[r²SCAN+rVV10//rev-vdW-DF2] the reaction MoO2I2* → MoO2I* + I* on Mo(321) precovered with 5.4 Si per nm², 1.11 nm² cell (remark: the same calculation in rev-vdW-DF2 missed its lab check on clean surfaces' barriers; it may split as it lands): intrinsic activation energy of the surface step, from the adsorbed reactant = 0.31 eV
[RPBE//rev-vdW-DF2] the reaction Ir(CH2CHCH2)(CO)3* → Ir(CO)3* + CH2CHCH2* on Ir(211) precovered with 2.2 CH2CHCH2 per nm², 1.82 nm² cell (remark: it may split as it lands; only an estimate, as no saddle converged): intrinsic activation energy of the surface step, from the adsorbed reactant = 0.53 eV
[RPBE//rev-vdW-DF2] O-transfer step from adsorbed CCHCHCHCO to the Rh(100) surface, CCHCHCHCO* → CCHCHCHC* + O*: intrinsic activation energy of the surface step, from the adsorbed reactant = 0.81 eV
[RPBE//rev-vdW-DF2] HCOOH* → CHOH* + O* on Ru(0001) with 1.3 1,5-cyclooctadiene molecules per nm² preadsorbed, 1.59 nm² cell, cod: 1,5-cyclooctadiene: intrinsic activation energy of the surface step, from the adsorbed reactant = 0.85 eV
[RPBE//rev-vdW-DF2] dissociation of adsorbed Al(CH3CH(CH2)CH3)3 into adsorbed Al(CH3CH(CH2)CH3)2 and CH3CH(CH2)CH3 on Al/Ru-terminated RuAl(110): intrinsic activation energy of the surface step, from the adsorbed reactant = 0.10 eV, apparent activation barrier, referenced to the gas-phase reactant = -0.04 eV